Crystal & Symmetry & System & Method & Remark & Result \\
\hline
trigonal Zr3S2Te4 & #156 & Hf-on-Zr substitution (site 2 of 3), on 1 of 12 sublattice sites & r2SCAN+D3(BJ)-ATM & doubtful & density of states within about 0.4 eV of the Fermi level 0.194 states/eV per atom \\
ZrTiPd2 & - & slab cut parallel to the (110) plane, film thickness ~13 Å, plane indexed on the ordered lattice & v2-sregTM & - & density of states within about 0.2 eV of the Fermi level 1.010 states/eV per atom \\
cubic NiAlGe & #216 & - & r2SCAN meta-GGA & - & volume 15 Å³ per atom \\
monoclinic Ga4AlAs3Sb2 & #8 & neutral As vacancy (next to 1 Al and 3 Ga), 30 atoms per supercell, pure elements as reference & DFT (PBEsol) & doubtful & formation energy 3.1 eV \\
CeFe2P2 & I4/mmm & Y substituting for Ce, 1 in 5 & r2SCAN+SOC & - & density of states within about 0.4 eV of the Fermi level 0.947 states/eV per atom \\
monoclinic Sc3SiSe & #11 & (100) surface, 14.9 Å thick & HSE12 & - & calculated band gap 0.0 eV \\
Y6RuGa2 & P-62m & (10-10) surface, 13.4 Å film & HSE06 hybrid DFT & - & work function 3.0 eV \\
trigonal Rb2LiTiCl6 & #164 & (10-10) surface, 18.1 Å thick & r2SCAN meta-GGA & - & largest spin moment on one atom 0.857 μB \\
orthorhombic InBiO4 & #65 & (100) surface, 10.2 Å thick & WC & doubtful: it includes the strain energy of another functional's geometry & surface energy 1.3 J/m² \\
orthorhombic indium tantalate & #30 & neutral Ta antisite on the In site, periodic cell with 24 atoms & r2SCAN meta-GGA & - & calculated widest gap near the Fermi level 3.813 eV; calculated gap between filled and empty levels 0.000 eV \\
monoclinic In3SnBi & #12 & Cd-on-In substitution (next to 3 Bi, 6 In and 3 Sn), on 1 of 18 sublattice sites & DFT (PBEsol) & doubtful: the cells may differ in a second way, such as a distortion that only some of them made, so their differences needn't come from the stated change & mean distance from the doped site to its 12 nearest neighbours 3.337 Å \\
Au2Cu2Sn & P4/mbm & (100) surface, 13.8 Å film & DFT-LDA & - & work function 4.7 eV \\